Compound, Case, Method, Remark, Result
H2O on α-cristobalite SiO2(101) with 4.9 OCH3/nm², "coverage 0.61 per nm², intact", CCSD(T)-corrected RPA+rSE//r2SCAN+rVV10, "not checked against measurements; at best metastable, as a reacted form is lower in r2SCAN+rVV10", adsorption energy (negative if bound) -0.44 eV
"[AlMe2(OiPr)]2 adsorbed on hydroxylated α-Al2O3(0001), with 15.3 bridging OH per nm²", "coverage 0.73 per nm², intact", HSE06-D3//r2SCAN+rVV10, not checked against measurements, adsorption energy (negative if bound) -1.04 eV
"TiBr4 adsorbed on bare CoSi2(111), ending in a Si-Co-Si trilayer", "coverage 0.91 per nm², intact", vdW-DF2, "not checked against measurements; partly dissociated, with a bond stretched by over 18%; at best metastable, as a reacted form is lower in r2SCAN+rVV10", adsorption energy (negative if bound) -0.10 eV
"Cl2 at the OH-terminated 4H-SiC(0001) surface, one OH per topmost Si", "coverage 1.02 per nm², intact", ωB97M-V//r2SCAN+rVV10, not checked against measurements; an idealized termination, adsorption energy (negative if bound) -0.23 eV
AcOH adsorbed on the bare GaN(10-10) surface, "coverage 1.01 per nm², intact", r2SCAN+rVV10, "not checked against measurements; at best metastable, as a reacted form is lower in r2SCAN+rVV10", adsorption energy (negative if bound) -1.63 eV
Ru(EtCp)2 adsorbed on Ru(0001) precovered with 5.0 O per nm², 1.59 nm² cell, rev-vdW-DF2, this method missed its lab check on clean surfaces, adsorption energy (negative if bound) -1.45 eV; change in adsorption energy from the clean surface (positive if weaker) 0.01 eV
HBr adsorbate on a fluorinated anatase TiO2(101) slab with 5.2 nm⁻² terminal F and 5.2 nm⁻² bridging F, "coverage 0.86 per nm², intact", r2SCAN+rVV10, not checked against measurements, adsorption energy (negative if bound) -0.21 eV
AlCl3 on Al-terminated θ-CuAl2(001), -, r2SCAN+rVV10//rev-vdW-DF2, the same calculation in rev-vdW-DF2 missed its lab check, "adsorption energy (negative if bound) -1.80 eV; formation energy (against Al(s), HCl(g) and H2(g)) -4.93 eV"
"HNEtMe adsorbed on bare Si(100), with buckled dimers (p(2×2))", "coverage 0.85 per nm², intact", RPBE-D3//r2SCAN+rVV10, the same calculation in r2SCAN+rVV10 missed its lab check, adsorption energy (negative if bound) -1.70 eV
WCl5 adsorbed on the fluorinated m-HfO2(-111) surface with a surface F density of 18.3 nm⁻², "coverage 0.76 per nm², intact", HSE06-D3//r2SCAN+rVV10, "not checked against measurements; the surface is metastable, as it has a lower form; a bond of the surface opens", adsorption energy (negative if bound) -1.42 eV
Si2H6 adsorbed on N(CH3)2-precovered Mo(110) with 4.5 N(CH3)2 per nm², 1.12 nm² cell, RPBE//rev-vdW-DF2, the same calculation in rev-vdW-DF2 missed its lab check on clean surfaces; it may split as it lands, adsorption energy (negative if bound) 0.23 eV
"(benzene)(1,3-cyclohexadiene)ruthenium adsorbed on β-Si3N4(0001) with 6.0 F and 6.0 NH per nm²", "coverage 0.67 per nm², intact", rev-vdW-DF2//r2SCAN+rVV10, not checked against measurements, adsorption energy (negative if bound) -0.55 eV